{"formula": "amorphous In-Ga-Zn oxide (In:Ga:Zn = 1:2:1)", "case": "O atom (bonded to 1 In, 2 Ga and 1 Zn at 1.91 to 2.14 Å), defect-free, quenched sample 4", "xc": "r²SCAN with semicore states", "remark": "such values missed their lab check; a learned potential made the glass", "oxygen-17 quadrupolar coupling C_Q [MHz]": -2.72}
{"formula": "acac_ad + HCOOH_ad → Hacac_ad + HCOO_ad on the (101̄1) surface of Ru", "case": "Hacac: acetylacetone (enol), acac: acetylacetonate", "xc": "harmonic transition-state theory on r²SCAN+rVV10//rev-vdW-DF2", "remark": "the same calculation in rev-vdW-DF2 missed its lab check on barriers", "log10 of the forward rate constant in s⁻¹ at 200 °C, per site at unit coverages": 8.9, "log10 of the forward rate constant in s⁻¹ at 300 °C, per site at unit coverages": 9.9, "log10 of the forward rate constant in s⁻¹ at 400 °C, per site at unit coverages": 10.7, "log10 kb (s⁻¹ per site, unit coverages) at 300 °C": 8.7}
{"formula": "Hf₀.₅Zr₀.₅O₂/SiO₂ bilayer on (001) silicon", "case": "O atom (bonded to 2 Si at 1.60 to 1.64 Å with an angle of 140°; 3.5 Å from the defect's centre; 0.8 Å into the amorphous SiO2 from the Si/SiO2 interface at the channel's lower face) at a Si dangling bond (backed by three Si) (charge 0; spin moment 1 μB; 0.7 Å into the Si from the Si/SiO2 interface at the channel's lower face) in a stack", "xc": "HSE06", "remark": "one small model of the interface", "IAO partial charge on O in the ground state [e]": -0.90}
{"formula": "polar orthorhombic (Pca21) Hf₀.₅Zr₀.₅O₂ with Ga on 12.5% of the cation sites and compensating vacancies on 3.12% of the O sites", "case": "(001) film, 0% biaxial strain, one Hf₁₄Zr₁₄Ga₄O₆₂ SQS", "xc": "r²SCAN+rVV10", "effective coordination number (ECN) of O": 3.2, "average length of bonds to O [angstrom]": 2.101}